Calculated properties

Crystal & Symmetry & Theory & Result \\
\hline
In$_3$GaTe$_2$Se$_2$ & P3m1 & MACE-MPA-0+D3(BJ) (machine-learned potential) & G$_{Hill}$ 12.79 GPa; Hill-averaged Young's modulus 33.29 GPa; elastic stiffness constant C$_{11}$ 60.24 GPa; elastic stiffness constant C$_{12}$ 22.11 GPa; elastic stiffness constant C$_{13}$ 12.24 GPa; elastic stiffness constant C$_{33}$ 43.30 GPa \\
CoAl$_3$ & R$\bar{3}$m & PET-OMat-S (machine-learned potential) & G$_{Hill}$ 51.10 GPa; Hill-averaged Young's modulus 131.6 GPa; elastic stiffness constant C$_{11}$ 167.4 GPa; elastic stiffness constant C$_{12}$ 76.18 GPa; elastic stiffness constant C$_{13}$ 60.98 GPa; elastic stiffness constant C$_{33}$ 198.9 GPa \\
In$_2$GaPAs$_2$ & P3m1 & PET-OMat-S (machine-learned potential) & G$_{Hill}$ 28.69 GPa; Hill-averaged Young's modulus 73.01 GPa; elastic stiffness constant C$_{11}$ 93.81 GPa; elastic stiffness constant C$_{12}$ 33.88 GPa; elastic stiffness constant C$_{13}$ 29.05 GPa; elastic stiffness constant C$_{33}$ 109.9 GPa \\
Hf$_4$AgZnAlGa$_5$ & P$\bar{1}$ & PET-OMAD-S (machine-learned potential) & G$_{Hill}$ 72.86 GPa; Hill-averaged Young's modulus 181.6 GPa; highest Gamma-point phonon wavenumber of the calculated cell 381.6 cm^-1; excess enthalpy over a mechanical mixture of C2/m Hf$_4$AgZnAl$_6$ and C2/m Hf$_4$AgZnGa$_6$ -2.756 meV atom⁻¹ \\
In$_6$SbAs$_2$P$_3$ & P31m & GFN1-xTB (tight binding) & G$_{Hill}$ 17.59 GPa; Hill-averaged Young's modulus 48.00 GPa; highest Gamma-point phonon wavenumber of the calculated cell 326.5 cm^-1; Poisson's ratio ν$_H$ in the Hill approximation 0.365; H$_V$ (empirical estimate) 2.656 GPa; longitudinal wave velocity of the polycrystalline aggregate 3.989 km s⁻¹ \\
CaSc$_2$Te$_2$Se$_2$ & P2/m & PET-OMat-S+D3(BJ) (machine-learned potential) & G$_{Hill}$ 28.28 GPa; Hill-averaged Young's modulus 69.94 GPa; highest Gamma-point phonon wavenumber of the calculated cell 282.3 cm^-1; Poisson's ratio ν$_H$ in the Hill approximation 0.236; longitudinal wave velocity of the polycrystalline aggregate 4.181 km s⁻¹; v$_t$ (polycrystal) 2.457 km s⁻¹ \\
NaLiTaNbO$_6$ & R3 & DFT (PBEsol) & G$_{Hill}$ 37.69 GPa; Hill-averaged Young's modulus 98.24 GPa; elastic stiffness constant C$_{11}$ 211.5 GPa; elastic stiffness constant C$_{12}$ 112.4 GPa; elastic stiffness constant C$_{13}$ 23.16 GPa; elastic stiffness constant C$_{33}$ 100.8 GPa \\
Cd2HgSeTe2 & P3m1 & PET-OMat-S (machine-learned potential) & G$_{Hill}$ 14.62 GPa; Hill-averaged Young's modulus 38.71 GPa; elastic stiffness constant C$_{11}$ 60.26 GPa; elastic stiffness constant C$_{12}$ 26.72 GPa; elastic stiffness constant C$_{13}$ 23.29 GPa; elastic stiffness constant C$_{33}$ 62.68 GPa \\
Al4In2P3As3 & Cm & PET-OMat-S (machine-learned potential) & G$_{Hill}$ 36.79 GPa; Hill-averaged Young's modulus 93.19 GPa; highest Gamma-point phonon wavenumber of the calculated cell 407.0 cm^-1; excess enthalpy over a mechanical mixture of Cm In$_2$PAs and Cm Al$_2$PAs 15.93 meV atom⁻¹; Poisson's ratio ν$_H$ in the Hill approximation 0.267; H$_V$ (empirical estimate) 5.555 GPa \\
SnGe$_3$Si$_8$ & C2 & GFN1-xTB (tight binding) & G$_{Hill}$ 39.16 GPa; Hill-averaged Young's modulus 101.0 GPa; highest Gamma-point phonon wavenumber of the calculated cell 446.6 cm^-1; excess enthalpy over a mechanical mixture of I$\bar{4}$m2 GeSi$_2$ and I$\bar{4}$m2 SnSi$_2$ -51.52 meV atom⁻¹; Poisson's ratio ν$_H$ in the Hill approximation 0.290; H$_V$ (empirical estimate) 5.913 GPa \\
LuGaO$_3$ & R3c & MACE-MPA-0 (machine-learned potential) & G$_{Hill}$ 66.76 GPa; Hill-averaged Young's modulus 174.6 GPa; elastic stiffness constant C$_{11}$ 285.3 GPa; elastic stiffness constant C$_{12}$ 149.4 GPa; elastic stiffness constant C$_{13}$ 89.08 GPa; elastic stiffness constant C$_{33}$ 189.3 GPa \\
LaY$_3$Ta$_2$Nb$_2$O$_{16}$ & C2 & MACE-MPA-0 (machine-learned potential) & G$_{Hill}$ 57.90 GPa; Hill-averaged Young's modulus 151.9 GPa; highest Gamma-point phonon wavenumber of the calculated cell 778.6 cm^-1; excess enthalpy over a mechanical mixture of C2 La$_2$TaNbO$_8$ and C2 Y$_2$TaNbO$_8$ 7.289 meV atom⁻¹; Poisson's ratio ν$_H$ in the Hill approximation 0.311; longitudinal wave velocity of the polycrystalline aggregate 5.754 km s⁻¹ \\
RuNiGe$_2$ & P2$_1$ & PET-OMat-S (machine-learned potential) & G$_{Hill}$ 61.81 GPa; Hill-averaged Young's modulus 163.6 GPa \\
AuCu$_3$Sn$_4$ & Cmce & PET-OMat-S (machine-learned potential) & G$_{Hill}$ 27.33 GPa; Hill-averaged Young's modulus 72.49 GPa; Poisson's ratio ν$_H$ in the Hill approximation 0.326 \\
PtNi$_6$ & C2/m & MEAM (force field) & G$_{Hill}$ 79.55 GPa; Hill-averaged Young's modulus 210.4 GPa; Poisson's ratio ν$_H$ in the Hill approximation 0.323; longitudinal wave velocity of the polycrystalline aggregate 5.210 km s⁻¹; v$_t$ (polycrystal) 2.666 km s⁻¹; elastic-constant Debye temperature T$_D$ 392.8 K \\
PdNiBi$_2$ & P$\bar{3}$m1 & MACE-MPA-0 (machine-learned potential) & G$_{Hill}$ 30.21 GPa; Hill-averaged Young's modulus 80.48 GPa; elastic stiffness constant C$_{11}$ 116.7 GPa; elastic stiffness constant C$_{12}$ 69.09 GPa; elastic stiffness constant C$_{13}$ 58.11 GPa; elastic stiffness constant C$_{33}$ 114.9 GPa \\